DFT results

Q: What does HSE06 hybrid DFT give for Pb on In's site in InAl3As4 (P-43m) (an ordered alloy) (remark: this method missed its lab check on levels)?
A: The emission width at 300 K (hole capture at charge 0) is 0.26 eV.

Task: estimate the RPBE//r2SCAN+rVV10 result for the removal of one surface atom as GaF3(g) on GaN(10-10), with one F on each top Ga and one H on each top N, after adsorbing 4.1 HF per nm² (0.99 nm² cell) (remark: not checked against measurements; a rebuilt layer, which a real surface needn't reach; an upper bound).
Answer: removal energy (at the easiest site found, with any ligands taken from the surface) 1.12 eV

Task: estimate the r2SCAN meta-GGA result for the recoil ejection of OH from the surface of initially bare amorphous HfO2, then with 2.5 HF per nm² added (kick along the outward normal to the group OH as a whole, which has 3 O-Hf bonds to the surface and whose O lies 1.76 Å below the highest atom, 1.19 nm² cell at 0 K) (remark: a learned potential made the glass).
Answer: mean length of its O-Hf bonds to the surface (before the kick) 2.37 Å, O-H bond length within the group (before the kick) 0.97 Å, total Bader charge of the group (before the kick) -0.71 e, Bader charge of the kicked O (before the kick) -1.35 e and mean Bader charge of the Hf bonded to it (before the kick) 2.65 e

Task: estimate the rev-vdW-DF2 result for HCOOH on I-precovered Mo(110) (5.3 I/nm²) (1.12 nm² cell).
Answer: net Bader charge on the adsorbate -0.99 e, work function change on adsorption -0.02 eV and highest harmonic wavenumber of the adsorbate 3276 cm-1

Q: What does PBEsol ΔSCF on r2SCAN geometries give for substitutional rhodium (Rh(C)) in cubic diamond (carbon) (charge +1, atom: C with 4 C at 1.50 to 1.56 Å and 1 Rh at 2.57 Å, 2.6 Å from the defect) (remark: such values missed their lab check; one k-point can split like atoms by about 0.3 eV)?
A: The core-level C 1s binding-energy shift (relative to the perfect crystal) is 0.83 eV.

Q: What does HSE06 on r2SCAN geometries give for a Zn atom (bonded to 4 O; 3.35 Å from the defect) (the lower in coupling of 2 such) at an O vacancy (charge 0; the missing O was bonded to 2 In and 2 Zn; nearest metals In at 1.7 Å, Zn at 1.9 Å, Zn at 2.1 Å, In at 2.9 Å and Zn at 3.2 Å) in In-Zn-O in the amorphous phase (In:Zn at. ratio 1:5) (remark: such values missed their lab check; a learned potential made the glass; it may ionize in a larger cell)?
A: The quadrupole coupling C_Q of ⁶⁷Zn is 14.8 MHz.

Task: estimate the DD-PBE0 on HSE06 geometries result for Ga on Al's site next to Y on Al's site in wurtzite AlN (P63mc) (charge +1, spin 1/2, about C1 symmetry, nucleus: Al with 4 N at 1.85 to 1.90 Å, 5.23 Å from the atom with the most spin).
Answer: quadrupole coupling eQVzz/h of ²⁷Al 2.43 MHz and net spin on the atom (in its Voronoi cell) 0.000 electrons

Task: estimate the r2SCAN molecular dynamics result for one impact of a neutral 5 eV H atom on clean Ru(0001) (incident along the normal, on a line that passes 0.77 Å from Ru at the top and 1.30 Å from Ru 2.0 Å below the top, slab at 0 K, depths below the host's highest atom, negative above it) (remark: one trajectory, not a mean; leaves out the loss to the electrons, which may be larger).
Answer: kinetic energy of the slab (at 0.3 fs) 0.00 eV, kinetic energy of the slab (at 2.1 fs) 0.00 eV, kinetic energy of the slab (at 3.8 fs) 0.00 eV, kinetic energy of the slab (at 6 fs) 0.01 eV, kinetic energy of the slab (at 8.1 fs) 0.10 eV and kinetic energy of the slab (at 9.8 fs) 0.11 eV

Q: What does r2SCAN meta-GGA give for rhenium diffusion via vacancies in Ta2AlC (tantalum aluminum carbide) (P63/mmc) (on Al's site, paired with a vacancy of Al) (remark: this method missed its lab check)?
A: The activation energy of diffusion at a fixed vacancy concentration is 1.39 eV.

Task: estimate the optB86b-vdW result for a GaS/CuBiP2S6 heterostructure (monolayer on polar monolayer) (√3×√3 on 1×1 cells, rotated by 30°, the polar layer strained to fit, the polar layer's dipole away from GaS, which lies on its side without the Cu) (remark: not checked against measurements).
Answer: valence band maximum relative to the vacuum above -6.230 eV and conduction band minimum relative to the vacuum above -4.251 eV

Q: What does GGA-PBEsol give for sphalerite-structure ZnO:(Na,Al) with 4.17 at.% Na and 4.17 at.% Al relative to all cations (stress-free, one quasi-random Zn44Na2Al2O48 cell) (remark: not checked against measurements)?
A: The energy relative to the wurtzite phase is 23.3 meV per formula unit.

Task: estimate the GGA-PBEsol result for the open [11-2] step on the (111) surface of nickel (Fm-3m) (unreconstructed, one layer high, from the vicinal (354) surface with terraces 9.8 Å wide, for the Ni atom with 8 neighbours within 2.94 Å).
Answer: outward displacement from the bulk site (normal to the vicinal surface) -0.08 Å, mean change in its bond lengths from the bulk -1.2 %, centre of its occupied d states (relative to the Fermi level) -1.77 eV and atomic magnetic moment 0.72 μB

Task: estimate the DD-PBE0 on HSE06 geometries result for oxygen-site sulfur (S(O)) in magnesium oxide (charge +3, spin 1/2, about C1 symmetry, nucleus: O with 6 Mg at 2.12 to 2.28 Å, 2.51 Å from the atom with the most spin) (remark: this charge is never the stable one).
Answer: isotropic ¹⁷O hyperfine coupling a -51.7 MHz, axial ¹⁷O hyperfine coupling b (A∥ = a + 2b) -64.4 MHz, quadrupole coupling eQVzz/h of ¹⁷O -7.67 MHz and net spin on the atom (in its Voronoi cell) 0.399 electrons

Task: estimate the harmonic transition-state theory on RPBE//rev-vdW-DF2 result for the elementary step SiF2CH3* → CH3* + SiF2* on CoSi2(110) with mixed Co/Si termination.
Answer: log10 of the forward rate constant in s⁻¹ (200 °C) 1.9, log10 of the forward rate constant in s⁻¹ (300 °C) 3.6, log10 of the forward rate constant in s⁻¹ (400 °C) 4.9 and log10 of the backward rate constant in s⁻¹ (300 °C, per site at unit coverages) 6.9

Q: What does PBEsol on HSE06 geometries give for a complex of a lattice vacancy and a hydrogen interstitial (V(Ge)–H(i)) in germanium (at the measured lattice, charge -2, spin 1/2, about Cs symmetry, nucleus: Ge with 4 Ge at 2.46 to 2.52 Å, 4.47 Å from the atom with the most spin, mean of 2 alike) (remark: probably depends on the cell's size; sensitive to the k-mesh; the isotropic part lacks core polarization)?
A: The isotropic ⁷³Ge hyperfine coupling a is -4.87 MHz and the axial ⁷³Ge hyperfine coupling b (A∥ = a + 2b) is -0.77 MHz.

Q: What does ωB97M-V//ωB97X-D3(BJ) give for the gas-phase protolysis Ta(N(CH3)2)5 + CH3CH(CH3)OH → Ta(CH3CH(CH3)O)(N(CH3)2)4 + HN(CH3)2 (remark: this method missed its lab check on transition metals' reaction enthalpies)?
A: The reaction enthalpy at 298 K is -68.0 kJ/mol, the Gibbs energy of reaction at 100 °C and 1 bar is -67.7 kJ/mol, the Gibbs energy of reaction at 200 °C and 1 bar is -66.6 kJ/mol, the Gibbs energy of reaction at 300 °C and 1 bar is -65.2 kJ/mol and the Gibbs energy of reaction at 400 °C and 1 bar is -63.6 kJ/mol.

Q: What does HSE06 hybrid DFT give for gallium vacancy near the heterointerface of pseudomorphic Al0.25Ga0.75N grown on GaN(0001) (1.6 Å into the GaN from interface 2, the N face, (000-1), of GaN against Al0.25Ga0.75N, at a site bonded to 4 N) (remark: one site in one model; a metastable level; the defect moves or rebonds away from this site; a broken-symmetry spin state; this method missed its lab check; includes rebonding)?
A: The vertical level above valence band of GaN (charge +2 to +1) is 2.00 eV, the relaxation energy after the vertical transition (charge +2 to +1) is 1.11 eV and the mass-weighted displacement ΔQ between the charge states (+2/+1) is 12.0 amu^½ Å.

Q: What does RPBE on r2SCAN geometries give for rhodium diffusion via vacancies in ditungsten carbide (P-31m) (on W's site, paired with a vacancy of W) (remark: not checked against measurements; activation energies built on it missed their lab check)?
A: The migration barrier (along [001]) is 2.99 eV, the upper bound on the migration barrier (in all three dimensions) is 3.24 eV and the top of the highest hop in which the guest moves (above the lowest guest-vacancy pair) is 1.88 eV.

Task: estimate the r2SCAN+rVV10 result for the reaction Pt(MeCp)Me3 → Pt(MeCp)Me2* + Me* (dissociative adsorption) on clean Co(0001) (0.84 nm² cell) (remark: this method missed its lab check on barriers).
Answer: activation barrier (from the adsorbed state) 0.44 eV, transition-state energy (relative to the separated reactants) -0.49 eV, reverse barrier 1.56 eV and overall barrier (largest rise from any state to a later one) 0.44 eV

Task: estimate the PBEsol on r2SCAN geometries result for interstitial iridium (Ir(i)) diffusion in tungsten disilicide (I4/mmm) (remark: not checked against measurements).
Answer: migration barrier (within the (001) plane) 3.54 eV and upper bound on the migration barrier (in all three dimensions) 3.91 eV

Task: estimate the ωB97M-V/SMD//B3LYP-D4 result for Si-Si bond oxidation by H2O2 in water (silicon cluster model Si(SiH3)F2-SiH3) (no further explicit waters, etchant at 1 mol/L, one-step oxidation) (remark: this method missed its lab check; a closed shell was kept, though an open one is lower; probably too high, as this functional overestimates saddles with a long O-O bond).
Answer: gas-phase electronic part of the Gibbs energy barrier at 25 °C 95.3 kJ/mol, continuum solvation part of the Gibbs energy barrier at 25 °C 0.0 kJ/mol, zero-point part of the Gibbs energy barrier at 25 °C 0.6 kJ/mol, thermal enthalpy part of the Gibbs energy barrier at 25 °C 0.0 kJ/mol and entropic (-TΔS) part of the Gibbs energy barrier at 25 °C 41.6 kJ/mol

Task: estimate the r2SCAN meta-GGA result for AlAs (F-43m) with Zn on 3.12% of the Al sites (6.8×10²⁰ cm⁻³) (periodic array of neutral dopants, at the undoped r2SCAN lattice, no spin-orbit coupling) (remark: the same calculation in HSE06 missed its lab check).
Answer: calculated change in the band gap (undoped host with as many holes in jellium) 0.025 eV, optical effective mass (undoped host with as many holes in jellium) 0.554 m_e and unscreened plasma energy (undoped host with as many holes in jellium) 1.30 eV

Q: What does r2SCAN meta-GGA give for a complex of oxygen-site nitrogen and oxygen-site nitrogen (N(O)–N(O)) in rutile germanium dioxide (charge +2, C1 symmetry, further mode above the host's phonon bands: the 2nd highest of 2, largest on an O with 3 Ge as neighbours)?
A: The harmonic wavenumber is 906 cm-1.

Task: estimate the PBEsol on HSE06 geometries result for silicon-site manganese (Mn(Si)) in disilicon dinitride oxide (Cmc21) (charge 0, spin 3/2, about C1 symmetry, nucleus: Si with 1 O at 1.62 Å and 3 N at 1.72 to 1.73 Å, 2.97 Å from the atom with the most spin) (remark: the isotropic part lacks core polarization).
Answer: isotropic ²⁹Si hyperfine coupling a -8.93 MHz and axial ²⁹Si hyperfine coupling b (A∥ = a + 2b) -0.88 MHz